| Formula | Symmetry | System | Functional | Remark | Hole effective mass (harmonic mean over directions) [m0] |
|---|---|---|---|---|---|
| rhombohedral BaTiO3 | R3m | +0.8% uniaxial strain along [0001] | GLLB-SC | doubtful | 1.523 |